First-principles data

compound  case  theory  remark  E_rel of the parent crystal (reference: bulk monoclinic P21/c) [meV per cation]
a free-standing (001) film of 6 cation layers cut from tetragonal (P42/nmc) ZrO2  indexed on a 3.6 × 3.6 × 5.2 Å cell, with 4 H2O taken up on each face per 26 Å² cell  PBEsol on r²SCAN+rVV10 geometries  not checked against measurements  78.7
vacuum-separated HfO2 (112) slab containing 6 cation planes and constructed from the tetragonal structure (space group P42/nmc)  indexing cell: 3.6 × 3.6 × 5.2 Å, adsorbates: none, symmetry: constrained  one-shot HSE06 on r²SCAN+rVV10 orbitals and geometries  not checked against measurements  155.5
vacuum-separated Hf0.5Zr0.5O2 (100) slab containing 8 cation planes and constructed from the tetragonal structure (space group P42/nmc)  indexing basis (a, b, c) = (3.6, 3.6, 5.2) Å, interleaved Hf and Zr planes, 2×1 surface mesh, both faces bare  r²SCAN on r²SCAN+rVV10 geometries  not checked against measurements  113.7